Q: What does WC give for AsBiFe₂K [I4mm, #107] ((100)-plane biaxial strain: +0.75%)?
A: The net magnetization is 0.81 Bohr magnetons per atom.

Q: What does GGA-PBE give for MnTe₂Zn [R3m, #160] (remark: not the ground state; doubtful: the smearing may have much effect on the result)?
A: The net magnetization is 1.25 Bohr magnetons per atom.

Q: What does r2SCAN meta-GGA give for Hf2CN [R-3m]?
A: The volume is 12.0 Å³/atom.

Q: What does r2SCAN meta-GGA give for cubic lead zirconium oxide [Pm-3m, #221] (initial space group: Pm-3m)?
A: The ΔHf is -2.71 eV per atom.

Q: What does GGA-PBE give for TbCoSi [Pnma]?
A: The ΔHf is -0.71 eV per atom.

Q: What does rigid-ion Morse (force field) give for MgO₆Zn₅ [R3, #146] ((0001)-plane biaxial strain: +1%)?
A: The volume is 11.8 Å³/atom.

Q: What does GGA-PBE give for YCu4Al8 [I4/mmm] (+2% biaxial strain in the (100) plane, other dimensions held)?
A: The density of states within about 0.4 eV of the Fermi energy is 0.292 states/eV per atom and the strain energy is 8.183 meV atom⁻¹.

As measured, MnRh (tetragonal CuAu (L1_0) type, P4/mmm) has an ordered moment of 2.3 μB (for Mn, 77 K, neutron diffraction).
Task: estimate the DFT-LDA result for MnRh [Pm-3m] (remark: doubtful: the run may have ended in a false, metastable or unconverged electronic or spin state).
Answer: density of states within about 0.2 eV of the Fermi energy 3.427 states/eV per atom, average vF 1.803 10⁵ m/s and largest single-site spin moment (m_max) 0.000 μB